First-principles data

DFT-PBE gives InAlN2 in P3m1 a unit-cell parameter a of 3.336 Å, a c-axis length of 5.500 Å, a theoretical density of 5.318 g/cm^3 and a ⟨dNN⟩ of 1.967 Å.
DFT-PBE gives cubic perovskite SrNbO3 (biaxial ε∥ = -1.5%, (110) plane) a density of states within about 0.2 eV of the Fermi energy of 0.242 states/eV per atom, a strain-induced change in total energy of 5.877 meV per atom and a mean in-plane stress (negative in compression) of -4.598 GPa.
PBE+D3(BJ) gives S1 Se1 Zr1 in P3m1 a mean atomic volume of 23.1 Å³ per atom.
DFT-PBEsol gives a sheet of CuO (on the lattice of SnO) (remark: doubtful) a thickness between the outermost atoms of 0.548 Å.